First-principles data

When the prereaction complex for the ligand exchange AlH(C2H5)(CH3)(g) + Zn(C2H5)2(g) → AlH(C2H5)2(g) + Zn(C2H5)(CH3)(g) (S = 0) is calculated with PW6B95-D3(BJ)//ωB97X-D3(BJ) (remark: not checked against measurements), the H(298 K) − ΣH(free reactants, 298 K) is -95.6 kJ mol⁻¹.